Formula	Case	Method	Remark	Result
the reaction CNH* → CN* + H* on Al/Co-terminated CoAl(110)	-	r2SCAN+rVV10//rev-vdW-DF2	not checked against measurements; the slab's lower magnetic state isn't used	energy of reaction with all species adsorbed separately -0.54 eV
reaction Ru(acac)3* + H* → Ru(acac)2* + Hacac* on Ru(10-11)	Hacac: acetylacetone (enol), acac: acetylacetonate	optB88-vdW//rev-vdW-DF2	this method puts whole depositions too far uphill; close to its periodic image, so may depend on the cell's size	energy of reaction with all species adsorbed separately 0.17 eV
otherwise H-terminated Ge(001)-(2×1)	reaction SiH2CH3* → SiH* + CH4(g) (elimination from an adsorbed fragment; the group's CH3 leaves with one of its own H atoms) at the two atoms of one dimer (Ge-SiH2CH3 and Ge-H), A = 2.56 nm² per surface cell	RPBE//r2SCAN+rVV10	not checked against measurements	reaction energy to the separated products 1.37 eV; energy of reaction to the adsorbed products (desorption not included) 1.51 eV; E_des of the gaseous product -0.14 eV
the reaction CH3OH* + F* → CH3O* + HF* on Mo(110)	-	optB88-vdW//rev-vdW-DF2	not checked against measurements	energy of reaction with all species adsorbed separately 0.15 eV
reaction SiBr* + H* → HBr* + Si* on Si-terminated C49-TiSi2(021) (axes a < c < b)	-	rev-vdW-DF2	not checked against measurements	energy of reaction with all species adsorbed separately 1.52 eV
Al(CH3)Cl* dissociation into AlCl* and CH3* on the Al-terminated θ-CuAl2(001) surface	-	r2SCAN+rVV10//rev-vdW-DF2	this method puts whole depositions too far uphill	energy of reaction with all species adsorbed separately 0.44 eV
*AlH2I → *AlHI + *H on the Al/Ir-terminated IrAl(110) facet	-	r2SCAN+rVV10//rev-vdW-DF2	this method puts whole depositions too far uphill; a bond is so stretched that an adsorbate may be little more than its pieces	energy of reaction with all species adsorbed separately -0.23 eV
decomposition of surface-bound N2H4 to surface-bound NH2NH and H on Rh(111) with 2.0 coadsorbed CH2CHCH2 per nm²	in-plane cell area 1.01 nm²	optB88-vdW//rev-vdW-DF2	not checked against measurements	energy of reaction with all species adsorbed separately -0.37 eV
the reaction SiI3* → SiI2* + I* on Si-terminated tetragonal MoSi2(112)	-	rev-vdW-DF2	not checked against measurements; a pose with a barely broken bond is lower	energy of reaction with all species adsorbed separately -0.50 eV
clean GaN(000-1)-(2×2) surface with Ga adatoms	reaction H2O(g) → OH* + H* (dissociative adsorption; OH goes to the Ga adatom and H to the N rest atom) at an adatom and the nearest rest atom (bare Ga and bare N), A = 1.05 nm² per surface cell	HSE06-D3(BJ)//r2SCAN+rVV10	not checked against measurements	ΔE_rxn from the separated reactants to the product -3.24 eV
amorphous TiO2 film surface with an areal OH density of 4.1/nm²	reaction O-H* + MoO2Cl2 → O-MoO2Cl* + HCl at a full inhibitor layer of ethanol (bound by EtOH + OH* → C2H5O* + H2O; 4.1 per nm²), less one molecule per cell,, A = 1.46 nm² per cell	rev-vdW-DF2//r2SCAN+rVV10	not checked against measurements; one patch of a glass that a learned potential made	reaction energy from the separated reactants to the separated products 0.36 eV
amorphous SiO2 film surface with an areal OH density of 4.1/nm²	reaction [CH3O3S]* + HfCl4 → Cl* + [CH3O3S]HfCl3 at a full inhibitor layer of methanesulfonic acid (bound by MeSO3H + OH* → CH3SO3* + H2O; 3.4 per nm²), less one molecule per cell,, A = 1.45 nm² per cell	rev-vdW-DF2//r2SCAN+rVV10	not checked against measurements; one patch of a glass that a learned potential made; the separated products may be too high; the slab has a lower form	reaction energy from the separated reactants to the separated products 0.28 eV
the reaction CH3OH* → CH2OH* + H* on Si-terminated TaSi2(10-12)	-	optB88-vdW//rev-vdW-DF2	not checked against measurements	energy of reaction with all species adsorbed separately -0.29 eV
bare W(110) slab	reaction Ru(tmm)(CO)3 → Ru(tmm)(CO)3* (between the inhibitors; Ru(tmm)(CO)3 = tricarbonyl(trimethylenemethane)ruthenium) at a full inhibitor layer of (dimethylamino)trimethylsilane (bound by SiMe3(NMe2) → SiC5H14N* + ½ H2; 2.0 per nm²), A = 1.48 nm² per cell	rev-vdW-DF2//r2SCAN+rVV10	not checked against measurements	reaction energy from the separated reactants to the adsorbed products -1.88 eV
reaction AlCpI* → AlI* + (Cp)* on Al-terminated Al3Ti(110)	-	optB88-vdW//rev-vdW-DF2	this method puts whole depositions too far uphill	energy of reaction with all species adsorbed separately 0.36 eV
CH3OH(ads) → CH3(ads) + OH(ads) on γ-TiAl(110) with Al termination	-	r2SCAN+rVV10//rev-vdW-DF2	not checked against measurements; the slab's lower magnetic state isn't used	energy of reaction with all species adsorbed separately -1.14 eV
Hf2Si2O5N2 (amorphous)	reaction Si-N + HF → Si-F + H-N of one molecule with one Si-N bond, for one typical Si–N bond of length 1.7 Å, Si bound to 2 O and 2 N, departing N bound to 3 Si, Si–N–Si angles of 122° and 123° to this bond	rev-vdW-DF2 on r2SCAN+rVV10 geometries	the same calculation in r2SCAN+rVV10 missed its lab check on reaction energies; a learned potential made the glass; the search is unsure in glasses with a metal; the attacked bond doesn't fully break	energy of the product minus that of the free molecule plus the empty glass -0.20 eV
hydrogenated amorphous silicon carbonitride (SiCN:H) with 39% H (modelled as Si36N22C28H54)	reaction Si-CH3 + H2S → Si-SH + CH4 of one molecule with one Si-CH3 bond, at one 1.87 Å bond picked as typical, with the attacked Si bonded to 1 H and 3 C, and the leaving C to 3 H and 1 Si at angles of 105°, 113° and 114° to the bond	PBE0-D3(BJ) on r2SCAN+rVV10 geometries	the same calculation in r2SCAN+rVV10 missed its lab check on reaction energies; the glass is a bond-switching model	reaction energy (relative to the gas-phase molecule and pristine glass, by-product in the gas phase, negative if exothermic) -0.87 eV
bare Cu(111)	reaction C8H17S* → C8H17* + S* at a full inhibitor layer of 1-octanethiol (bound by OctSH → C8H17S* + ½ H2; 6.1 per nm²), 1.48 nm² cell	optB88-vdW//r2SCAN+rVV10	r2SCAN+rVV10 missed its lab check on layers' densities and losses; the products may lie far above their lowest places	reaction energy ΔE, products in the adsorbed state 1.26 eV
Al(N(CH3)2)2I* → Al(N(CH3)2)I* + N(CH3)2* on the Al-terminated Al3Ta(110) surface	-	rev-vdW-DF2	this method puts whole depositions too far uphill	energy of reaction with all species adsorbed separately 0.33 eV
surface reaction C2H4(ads) → CH2CH(ads) + H(ads) on Al/Ni-terminated NiAl(110) initially covered with Al(CH3) at 6.4 per nm²	in-plane cell area 0.94 nm²	RPBE//rev-vdW-DF2	not checked against measurements; the layer rearranges into a higher form than its reference, and a lower one may exist	energy of reaction with all species adsorbed separately 1.77 eV
splitting of Al(CH3)2ClF* into Al(CH3)ClF* + CH3* on the mixed aluminum/rhodium-terminated RhAl(110) surface	-	r2SCAN+rVV10//rev-vdW-DF2	this method puts whole depositions too far uphill	energy of reaction with all species adsorbed separately -0.54 eV
amorphous Al2O3 film surface with an areal OH density of 7.2/nm²	reaction [C2H3O2]* + WF6 → F* + [C2H3O2]WF5* at a full inhibitor layer of acetic acid (bound by AcOH + OH* → C2H3O2* + H2O; 5.4 per nm²), A = 1.11 nm² per cell	rev-vdW-DF2//r2SCAN+rVV10	not checked against measurements; one patch of a glass that a learned potential made; other bonds change too; the reference layer relaxed to a lower form; the slab has a lower form	reaction energy from the separated reactants to the adsorbed products 0.43 eV
Cl/Si(001)-(2×1)	reaction Ge (second layer) + Si (top layer) → Ge (top layer) + Si (second layer) (direct exchange between the top two layers; the two bonded atoms swap places directly, with no adatom or vacancy to help), A = 2.36 nm² per surface cell	RPBE//r2SCAN+rVV10	not checked against measurements	ΔE_rxn 0.28 eV
amorphous SiBCN with 8% H (modelled as Si28B24N54C8H10)	reaction Si-C + H2 → Si-H + H-C of one molecule with one Si-C bond, lowest found in a search over such bonds	PBE0-D3(BJ) on r2SCAN+rVV10 geometries	the same calculation in r2SCAN+rVV10 missed its lab check on reaction energies; the glass is a bond-switching model; this glass's gap and easiest reactions may be those of defects; the attacked bond doesn't fully break	energy of the product minus that of the free molecule plus the empty glass -2.18 eV
SiCl* + H* → HCl* + Si* step on the Si-terminated (110) facet of Mo3Si	-	r2SCAN+rVV10//rev-vdW-DF2	not checked against measurements	energy of reaction with all species adsorbed separately 0.83 eV
the reaction PH2* → PH* + H* on Co(0001)	-	RPBE//rev-vdW-DF2	not checked against measurements	energy of reaction with all species adsorbed separately -0.45 eV
decomposition of adsorbed CHC to adsorbed C2 and adsorbed H on the nitrogen-terminated (10-11) face of ε-TaN	-	r2SCAN+rVV10//rev-vdW-DF2	not checked against measurements	energy of reaction with all species adsorbed separately -0.46 eV
reaction cyclo[C(CH2CH3)(SiI2)CHCHCHCH]* → cyclo[C(CH2CH3)(SiI)CHCHCHCH]* + I* on Si-terminated CoSi2(111)	-	r2SCAN+rVV10//rev-vdW-DF2	not checked against measurements	energy of reaction with all species adsorbed separately -0.61 eV
the reaction CH3CH(CH2)NC* + O* → CH3C(CH2)NC* + OH* on Ni(111)	-	RPBE//rev-vdW-DF2	not checked against measurements	energy of reaction with all species adsorbed separately 0.19 eV
β-Si3N4(0001), surface coverage 6.0 NH2 nm⁻² and 6.0 NH nm⁻²	reaction N-H* + SiMe3(NEt2) → N-SiMe3* + HNEt2 (first ligand exchange), A = 1.50 nm² per surface cell	rev-vdW-DF2//r2SCAN+rVV10	not checked against measurements; the by-product is still bonded	E(adsorbed products) − E(separated reactants), before desorption 1.16 eV
the reaction CCO* → CO* + C* on Ir(111)	-	rev-vdW-DF2	not checked against measurements	energy of reaction with all species adsorbed separately -0.76 eV